Computed values

Q: What does DFT-r2SCAN give for a free-standing 2.29 nm thick (110) film of OsSi (Pm$\bar{3}$m) (11 atomic layers) (remark: not checked against measurements)?
A: The formation energy per atom relative to the parent bulk crystal at 0 K is 0.129 eV atom⁻¹ and the surface excess energy based on nominal area at 0 K is 1.86 J/m².

Q: What does LC-ωPBE-D3(BJ)/SMD//B3LYP-D4 give for the aqueous cleavage of the Si-O bond of Si(OSiH3)(OH)F-OSiH3 (a cluster model of SiO2) by HO2⁻ (keeping its O-O bond) (3 further explicit waters, etchant at 1 mol/L, associative path) (remark: this method missed its lab check; the change with temperature is unreliable)?
A: The log10 of the reaction rate per bond in 1/s from the Eyring equation at 80 °C with 1 M etchant is 2.2.

Q: What does harmonic transition-state theory on RPBE//rev-vdW-DF2 give for cleavage of SiHCl$_3$* into SiCl$_3$* + H* on a tetragonal WSi$_2$(112) slab terminated by Si and pre-covered by 4.0 N(CH$_3$)$_2$ per nm² (1.24 nm² cell) (remark: the barrier may be too low, as DFT didn't follow the whole path; may be too fast, as any rise to the separated fragments isn't counted; the reactant is unbound in this method, so this means little)?
A: The log10 of the forward rate coefficient in s⁻¹ at 200 °C is -0.6, the log10 of the forward rate coefficient in s⁻¹ at 300 °C is 1.7 and the log10 of the forward rate coefficient in s⁻¹ at 400 °C is 3.4.

Q: What does CCSD(T)//ωB97X-D3(BJ) give for the gas-phase abstraction Ta(CH3)3Cl2 + H → Ta(CH2)(CH3)2Cl2 + H2 (remark: the same calculation in ωB97M-V missed its lab check on transition metals' reaction enthalpies)?
A: The heat of reaction ΔH at 298 K is -27.3 kJ/mol.

Task: estimate the DLPNO-CCSD(T)/CBS//B3LYP-D4 plus ωB97M-V/SMD solvation with no outer waters and a literature proton hydration energy result for the aqueous acid–base equilibrium [Au(CH$_2$N$_5$)(H$_2$O)] ⇌ H⁺ + [Au(CH$_2$N$_5$)(OH)]⁻ (ligand, in any protonation state: 5-aminotetrazolate) (remark: the same calculation in ωB97M-V/SMD missed its lab check; the method's mean absolute error on like measurements is 4.4 log units).
Answer: negative base-10 logarithm of the acid dissociation constant at 25 °C 5.0

Q: What does HSE06 at r2SCAN's lattice give for the hydrogen-tungsten pair ($\mathrm{H_{i}}$–$\mathrm{W_{Hf}}$) in ordered Hf$_{0.5}$Zr$_{0.5}$O$_2$ (Pc) (polar orthorhombic phase, Hf and Zr in alternate (001) planes, charge -2, C1 symmetry, local vibrational mode: the 3rd highest of 3) (remark: may lie within the host's longitudinal optical band)?
A: The harmonic wavenumber ν̃ is 811 1/cm.

Task: estimate the r2SCAN on r2SCAN+rVV10 geometries result for a C atom (in C7H9Ru; bonded to 3 C and Ru) of the adsorbed product of the step Ru(EtCp)2 → Ru(EtCp)* + EtCp* on Ir(111), with a quarter layer of O in fcc hollows (2×2) (coverage 0.98 per nm²) (remark: the product may have lower forms).
Answer: atoms-in-molecules (AIM) charge on C in the ground state -0.15 e, Q$_{Bader}$ of C (final state, incl. core-hole charge) -1.20 e and adsorbate's uptake of Bader electrons in response to core ionisation (overstates the charge transfer) 0.86

Q: What does ωB97M-V/SMD//B3LYP-D4 give for NH$_3$ attack on a Ti(OH)$_3$-OTi(OH)$_3$ cluster representing TiO$_2$ with Ti–O bond rupture in aqueous medium (3 further explicit waters, etchant at 1 mol/L, a path on which the metal first binds the new group) (remark: this method missed its lab check; includes the metal's uptake of water; the metal may hold too few waters; forms with a further bridge, which can be much lower, were left out)?
A: The electronic energy ΔE of the intact-bond intermediate with a new non-aqua ligand on the metal, measured from the isolated reactants is -97.3 kJ/mol and the relative electronic energy of TS2 (Ti-O scission, separated reactants as zero) is -61.9 kJ/mol.

Q: What does DFT-r2SCAN give for an O vacancy holding one H in amorphous In-Nb oxide (In:Nb = 5:1) (charge +1, with H bonded to In at 1.84 Å, In at 2.10 Å, and 2.57 Å from the nearest O) (remark: a learned potential made the glass; this method's wavenumbers just missed their lab check)?
A: The highest harmonic vibrational frequency of H is 1392 1/cm and the H Bader charge is -0.43 e.

Q: What does optB88-vdW on rev-vdW-DF2 geometries give for an ordered monolayer of the carboxylic acid C9H18O2 (R-COOH → RCOO* + H*, R = octyl, H* on a surface anion) on bare w-ZnO(10$\bar{1}$0) (2.98 molecules per nm², 1 per cell) (remark: not checked against measurements)?
A: The energy change per molecule on reaction of the gas with the uncoated surface (negative if energy is released) is -3.29 eV.

Task: estimate the HSE06 on r2SCAN geometries result for Si$_3$Ge (P-4m2) doped to a level of 3.8×10²⁰/cm³ by replacing 1.04% of its Si with P (ordered alloy, periodic array of neutral dopants, site beside 4 Si, at the undoped r2SCAN lattice, site symmetry -42m, no spin-orbit coupling) (remark: not checked against measurements; another form is close in energy, and other methods may prefer it).
Answer: ΔE$_V$ on doping (host-core aligned) -0.023 eV, unfolded spectral weight of the valence band maximum 99 %, P-projected weight of the valence-band edge 0.5 %, CBM shift upon doping, with host-core alignment -0.035 eV, unfolded spectral weight of the conduction band minimum 100 % and P character of the CBM 0.6 %

Q: What does DFT-r2SCAN give for potassium diffusion by exchange with a vacancy in NiAl (Pm$\bar{3}$m) (on Al's site, paired with a vacancy of Al) (remark: in the lowest pair an atom of Ni has filled the Al vacancy and left its own site empty)?
A: The magnetic moment of K in the lowest-energy state is 0 μB, the defect relaxation volume in the ground state is 7.9 Å³, the shortest K–Ni interatomic distance in the most stable configuration is 2.56 angstrom and the shortest K–Al interatomic distance in the most stable configuration is 2.81 angstrom.

Task: estimate the r2SCAN ΔSCF on r2SCAN+rVV10 geometries result for a C atom (bonded to 3 H and Si; one of 3 alike) of intact adsorbed SiMe3(NMe2) on bare (111) face of Cu$_2$O (coverage 0.81 per nm²) (remark: its lab check passed, but had no case like this; another termination may be more stable; the surface is metastable, as it has a lower form).
Answer: C 1s core-level binding energy (CLBE, from the surface's pre-adsorption vacuum level, aligned to one measured peak) 289.47 eV

Task: estimate the DFT-PBEsol result for the band of the bend of OH bonded to Si (mixed with the Si-O stretch of OH bonded to Si; motion of the slab's own bonds; one mode per cell) at the reacting site before the step O-SiMe3* + SiH2(NEt2)2 → O-SiH2(NEt2)* + SiMe3(NEt2) (earlier: SiMe3(NMe2) binds at O-H and loses NMe2 as HNMe2) on Q³ α-cristobalite SiO$_2$(101) surface (4.9 SiOH nm⁻²) (1.6 nm² cell) (remark: not checked against measurements; rough, from few k-points).
Answer: absolute IR intensity A per cell (E ∥ surface, both directions summed) 82 km/mol

Task: estimate the LAK with a full core hole on r2SCAN geometries result for an O atom (neighbours In at 2.03 Å (which has 6 O), In at 2.07 Å (6 O), In at 2.13 Å (6 O)) in amorphous oxide of In and Zn in the atomic ratio 2:1 (defect-free, quenched sample 1, 1 eV broadening, energy scale calibrated to ZnO's measured peak) (remark: such values missed their lab check; a learned potential made the glass).
Answer: E$_{onset}$ (O K-edge, σ = 0.25 Mb) 531.22 eV, center of gravity of the O K-edge absorption from 528 to 548 eV 538.73 eV, energy of the 1st of 4 peaks in the oxygen K-edge X-ray absorption spectrum 533.4 eV, O K-edge absorption peak energy (2nd of 4 peaks) 537.1 eV, energy position of peak 3 of 4 in the O K-edge absorption spectrum 538.7 eV and energy of the 4th of 4 peaks in the oxygen K-edge X-ray absorption spectrum 541.4 eV

Q: What does r2SCAN+rVV10 give for lone W adatom on a suspended h-BN sheet, one layer thick, with a tetravacancy of one N and its three neighbours, its 6 edge atoms each saturated with one H (where it lands)?
A: The distance of closest approach between W and H atoms is 2.78 angstrom.

Task: estimate the RPBE on r2SCAN geometries result for the recoil ejection of F from the surface of initially bare Al(111), then modified (added F: 4.8 per nm²) (kick along the outward normal to the F atom, which has 1 F-Al bond to the surface and is outermost, 0.83 nm² cell at 0 K) (remark: the same calculation in r2SCAN missed its lab check on differences between elements' cohesive energies).
Answer: neutral F removal energy at frozen geometry 6.76 eV

Q: What does LAK on r2SCAN geometries give for an O atom (neighbours Ga at 1.85 Å (which has 4 O), In at 2.13 Å (3 O), In at 2.14 Å (5 O); 3.47 Å from the defect) at an O vacancy holding one H (charge 0; as H on metal; the missing O was bonded to 2 In and 1 Ga; nearest metals Ga at 1.8 Å, In at 2.4 Å, In at 2.5 Å, Ga at 3.1 Å and Zn at 3.2 Å) in amorphous phase of In-Ga-Zn-O with 3:1:2 cation stoichiometry (remark: a learned potential made the glass; it may ionize in a larger cell; this form is never the stable one in HSE06)?
A: The s contribution to the local spin moment in the PAW sphere is 0.011 electrons and the spin-up minus spin-down p occupancy of the atom's PAW sphere is 0.052 electrons.

Task: estimate the r2SCAN with half a core hole result for an O atom (of a hydroxyl; neighbours Ga at 1.98 Å (which has 4 O), Zn at 2.26 Å (5 O), In at 2.28 Å (6 O); H at 1.016 Å; 1.02 Å from the defect) at interstitial H (charge +1; as a hydroxyl; nearest metals Ga at 2.3 Å, Zn at 2.5 Å, In at 2.7 Å, Ga at 2.7 Å and Zn at 2.8 Å) in amorphous phase of In-Ga-Zn-O with 2:1:1 cation stoichiometry (1 eV broadening, energy scale calibrated to ZnO's measured peak) (remark: such values missed their lab check; a learned potential made the glass).
Answer: E$_{onset}$ (O K-edge, σ = 0.25 Mb) 533.65 eV, center of gravity of the O K-edge absorption from 528 to 548 eV 540.14 eV, energy of the 1st of 2 peaks in the oxygen K-edge X-ray absorption spectrum 539.5 eV and O K-edge absorption peak energy (2nd of 2 peaks) 541.7 eV

Task: estimate the transition-state theory on PBEsol with r2SCAN+rVV10's prefactor result for a single Os adatom at a B step (with a triangular microfacet) of Os(0001) (remark: the same calculation in r2SCAN+rVV10 missed its lab check on barriers).
Answer: terrace site-to-site jump frequency per path at 25 °C 0.011 s⁻¹, terrace site-to-site jump frequency per path at 100 °C 9.4 s⁻¹, terrace site-to-site jump frequency per path at 250 °C 20000 s⁻¹ and terrace site-to-site jump frequency per path at 400 °C 1.4e+06 s⁻¹

Task: estimate the DFT-r2SCAN result for phosphorus diffusing interstitially in Ti$_2$N (P4$_2$/mnm) (at rest P takes a site of N and pushes that atom out, at the highest saddle for diffusion in three dimensions, P next to 6 Ti and 1 N, host N displaced off the lattice sites).
Answer: P LVM energy (lowest of 3 modes, fixed host) 38 meV, P LVM energy (middle of 3 modes, fixed host) 47 meV and highest vibrational mode energy ħω of P (host atoms fixed) 71 meV

Q: What does r2SCAN+rVV10 give for the reaction SnCl3* + H* → SnCl2* + HCl(g) (elimination from an adsorbed fragment; the group's Cl leaves with the other site's H) at the two atoms of one dimer (Ge-SnCl3 and Ge-H) on otherwise H-covered Ge(001)-2×1 (2.56 nm² cell) (remark: not checked against measurements; no saddle was found; the path's product lies well above the lowest; the surface rearranged as it relaxed)?
A: The forward activation energy is 2.28 eV.

Q: What does DFT-r2SCAN give for an O atom (bonded to 1 In and 3 Zn; 3.94 Å from the defect) at interstitial H (charge -1; as H on metal; nearest metals Ga at 1.8 Å, In at 1.9 Å, Ga at 2.6 Å, In at 2.8 Å and Zn at 3.5 Å) in amorphous phase of InGaZnO$_4$ (3 K/ps quench) (remark: such values missed their lab check; a learned potential made the glass; usually not the lowest form at this charge; includes a lasting rearrangement of the glass; the sign means little, as η is near 1)?
A: The electric quadrupole coupling constant C_Q of the O-17 nucleus is -2.43 MHz and the EFG asymmetry parameter η is 0.98.

Task: estimate the r2SCAN on r2SCAN+rVV10 geometries result for a C atom (in C6H16NSi; bonded to 3 H and C; C-C 1.54 Å; one of 3 alike) of reacted SiH3(NiPr2) (split into C6H16NSi (on Al and N) and H (on Al)) on bare AlN(10-10) (coverage 1.08 per nm²) (remark: other products may be lower).
Answer: atoms-in-molecules (AIM) charge on C in the ground state -0.12 e, Q$_{Bader}$ of C (final state, incl. core-hole charge) -1.17 e, adsorbate's uptake of Bader electrons in response to core ionisation (overstates the charge transfer) 0.18 and CLS_max − CLS_min for C 1s over like atoms (initial state) 0.27 eV

Task: estimate the r2SCAN+rVV10 result for the reaction Zn-O + HF → Zn-F + H-O of one molecule with one Zn-O bond in a-ZnSnO$_3$ (at one 2 Å bond picked for a low transition state and for a low product, with the attacked Zn bonded to 4 O, and the leaving O to 1 Zn and 2 Sn at angles of 102° and 117° to the bond) (remark: this method missed its lab check on reaction energies; a learned potential made the glass; other bonds change too; the search is unsure in glasses with a metal; the molecule falls apart with no barrier; the attacked bond doesn't fully break; includes a lasting rearrangement of the glass).
Answer: change in Gibbs free energy on reaction at 1 bar per gaseous species and 25 °C -1.19 eV, change in Gibbs free energy on reaction at 1 bar per gaseous species and 400 °C -0.61 eV and change in Gibbs free energy on reaction at 1 bar per gaseous species and 900 °C 0.14 eV

Q: What does RPBE-D3(0) on r2SCAN+rVV10 geometries give for one O atom on free-standing graphene with a six-atom hole (one ring) whose 6 rim atoms are replaced by O (at the transition state for passing through) (remark: the top is that of leaving the landing site, not of the opening itself; changing places with one of the sheet's atoms may be far easier)?
A: The net magnetic moment is 1.98 μB.

Task: estimate the DFT-r2SCAN result for F on O's site next to F on O's site in wurtzite BeO (P63mc) (in its lowest form at each charge) (remark: the pair may not be bound; not checked against measurements).
Answer: lowest principal value of the elastic dipole tensor for q = +2, E$_F$ = E$_{VBM}$ (positive = expansive) 2.9 eV, intermediate principal component of the defect elastic dipole in charge state +2, Fermi energy at the valence-band maximum, positive for a defect that expands the host 3.3 eV and maximum eigenvalue of the elastic dipole tensor P$_{ij}$ for q = +2 and E$_F$ = E$_{VBM}$ (positive = expansive) 16.0 eV

Task: estimate the PBEsol ΔSCF on HSE06 geometries result for an N atom (bonded to 3 Ga at 1.87 to 1.88 Å; 3.6 Å from the defect's centre; 0.8 Å into the GaN from the interface at the N face (000-1) of GaN) at a Si dangling bond (backed by three N) (charge 0; spin moment 1 μB; 1.0 Å into the amorphous Si3N4 from the interface at the N face (000-1) of GaN) in a stack of Si$_3$N$_4$/GaN structure with polar interfaces (remark: atoms' shifts narrowly missed their lab check; one small model of the interface; the mean of any spin-split line).
Answer: N 1s core-level shift (CLS) from the mean binding energy inside the GaN in the absence of the defect -0.82 eV

Q: What does transition-state theory on rev-vdW-DF2//r2SCAN+rVV10 give for the reaction O-H* + MgCp2 → O-Mg(C5H5)* + CpH (first ligand exchange) on hydroxylated α-Al$_2$O$_3$ (0001) with terminal and bridging OH densities of 5.1 and 5.1 nm⁻² respectively (1.37 nm² cell) (remark: r2SCAN+rVV10 missed its lab check on barriers; other bonds change too)?
A: The decadic logarithm of the unimolecular rate constant (s⁻¹) for reaction of the adsorbed complex at 100 °C is 6.0, the decadic logarithm of the unimolecular rate constant (s⁻¹) for reaction of the adsorbed complex at 200 °C is 7.3, the decadic logarithm of the unimolecular rate constant (s⁻¹) for reaction of the adsorbed complex at 300 °C is 8.2 and the decadic logarithm of the unimolecular rate constant (s⁻¹) for reaction of the adsorbed complex at 400 °C is 8.9.

Q: What does DFT-HSE06 give for the tin-lithium pair ($\mathrm{Sn_{Ga}}$–$\mathrm{Li_{Ga}}$) in wurtzite GaN (in its lowest form at each charge) (remark: not checked against measurements)?
A: The thermodynamic transition level ε(0/-1) relative to the valence band maximum at a hydrostatic volumetric strain of -1.5% is 0.838 eV, the thermodynamic transition level ε(0/-1) relative to the valence band maximum at a hydrostatic volumetric strain of +1.5% is 0.878 eV, the thermodynamic transition level ε(0/-1) relative to the valence band maximum under -2% biaxial strain in the (001) plane is 0.799 eV, the thermodynamic transition level ε(0/-1) relative to the valence band maximum under +2% biaxial strain in the (001) plane is 0.795 eV, the CTL (0/-1) from the valence band edge at -1% strain, [100] uniaxial loading, most favourable orientation is 0.820 eV and the CTL (0/-1) from the valence band edge at +1% strain, [100] uniaxial loading, most favourable orientation is 0.849 eV.

Task: estimate the r2SCAN+rVV10//rev-vdW-DF2 result for the SiH$_2$I$_2$* → SiH$_2$I* + I* elementary reaction on Si-terminated CoSi$_2$ ((111) facet) with an I precoverage of 6.3 per nm² (1.12 nm² cell) (remark: the same calculation in rev-vdW-DF2 missed its lab check on clean surfaces' barriers; the layer has a lower arrangement that the search missed; a lower path may have been missed).
Answer: activation energy (E$_a$) relative to the adsorbed reactant state 1.21 eV and E$_{TS}$ − E(gas-phase reactant) 0.55 eV

Task: estimate the r2SCAN on HSE06 geometries result for a technetium dopant on a hafnium site in monoclinic HfO$_2$ (P2$_1$/c) (charge +2, spin 1/2, about C1 symmetry, nucleus: Hf with 7 O at 2.04 to 2.25 Å, 3.42 Å from the atom with the most spin).
Answer: Voronoi atomic spin population ρ 0.006 electrons